First-principles data

Co₃InPbS₂ (space group R-3m, no. 166), zinc at the indium position, 1 out of 4 by PBEsol → theoretical gap between filled and empty levels 0.000 eV
HfSiO4 (space group I41/amd) by HSE06@PBE → theoretical widest gap near the Fermi level 7.257 eV, theoretical gap between filled and empty levels 7.257 eV; vs expt.: HfSiO4 (amorphous): band gap 6.0 eV
TiAuAg₂ (space group P4/mmm, no. 123), (110) face, d_slab = 9.5 Å by PBE → work function 4.20 eV
BiVS₄ (space group P-6m2, no. 187) by PBE+D3(BJ) → density of states within about 0.4 eV of the Fermi level 0.676 states/eV per atom, spin polarisation near the Fermi level -10.03 %, largest spin moment on one atom 0.857 μB
Sn₂SiGe₃ (space group P3m1, no. 156), neutral vacancy on the silicon sublattice (next to 4 Sn), 36-atom supercell by HSE06 (remark: doubtful: the step to a band edge, which was taken from another method's bands, may not hold here) → theoretical gap between filled and empty levels 0.000 eV
Zn₃InGaO₆ (space group R3m, no. 160), cadmium at the indium position, 1 out of 4 by MACE-MPA-0 (machine-learned potential) → substitution energy 2.09 eV
NbTiO4 (space group I-4m2), (100) surface, 5.9 Å film by r2SCAN → density of states within about 0.2 eV of the Fermi level 0.284 states/eV per atom, spin polarisation near the Fermi level 36.00 %, largest spin moment on one atom 0.126 μB
NaAlSi (space group P4/nmm, no. 129), (100) face, d_slab = 8.1 Å by r2SCAN → electron affinity 3.22 eV
pyrite-type HAlO₂, (001) face, d_slab = 9.5 Å by PBEsol → electron affinity 2.74 eV
MnNbBr₆ (space group P-31m, no. 162) by vdW-DF-C09 → elastic constant C44 9.52 GPa, largest spin moment on one atom 4.062 μB, Poisson's ratio (Hill average) 0.229
In₃Ga₃As₄Sb₂ (space group P3m1, no. 156), tellurium at the antimony position (next to 4 Ga), 1 out of 6 by PBEsol+D3 (remark: doubtful: it includes the strain energy of another functional's geometry) → substitution energy 0.12 eV
Ti8C5 (space group R-3m), neutral Ti vacancy (3-fold site), 26-atom cell, C-rich by r2SCAN (remark: doubtful: it includes the strain energy of another functional's geometry) → defect formation energy 3.16 eV
Ge₂Sc₂Te₅ (space group P-3m1, no. 164), neutral vacancy on the germanium sublattice, 36-atom supercell by r2SCAN+rVV10 → theoretical widest gap near the Fermi level 0.908 eV, theoretical gap between filled and empty levels 0.000 eV
rock-salt ScN (space group Fm-3m), (001) surface, 6.8 Å film by PBE0 → theoretical smallest direct gap 1.909 eV; vs expt.: bulk ScN (rock-salt, Fm-3m): smallest direct gap 2.1 eV
ordered Hf₀.₇₅Ti₀.₂₅C (space group R-3m, no. 166), neutral boron interstitial, supercell size: 32 atoms, reference: pure elements by PBE → defect formation energy 2.94 eV
WC-type TaN, sulfur at the nitrogen position, 1 out of 18 by LDA → density of states within about 0.4 eV of the Fermi level 0.081 states/eV per atom
ScRh₃B (space group Pm-3m, no. 221) by PBE → density of states within about 0.4 eV of the Fermi level 0.545 states/eV per atom
FeCo2Pt (space group Pmmm), (110) surface, 6.3 Å film by PBEsol → density of states within about 0.2 eV of the Fermi level 1.102 states/eV per atom, spin polarisation near the Fermi level -71.54 %, largest spin moment on one atom 2.851 μB
GeTiO₃, 2D sheet by PBEsol → lattice constant a 4.982 Å, height between the outermost atoms 4.062 Å
rutile SnO₂, (100) face, d_slab = 9.7 Å by RPBE+D3 → surface energy 1.23 J/m2
TaWS₄ (space group P-6m2, no. 187), niobium at the tantalum position, 1 out of 4 by LDA → density of states within about 0.4 eV of the Fermi level 0.355 states/eV per atom
TaRu₂Al (space group P4/mmm, no. 123), platinum at the ruthenium position, 1 out of 16 by SCAN → density of states within about 0.4 eV of the Fermi level 0.337 states/eV per atom
rock-salt HfN (space group Fm-3m), (001) surface, 9.1 Å film by PBE → density of states within about 0.2 eV of the Fermi level 0.483 states/eV per atom
TiNbGe2Si2 (space group C2) by PBEsol → shortest distance between two atoms 2.564 Å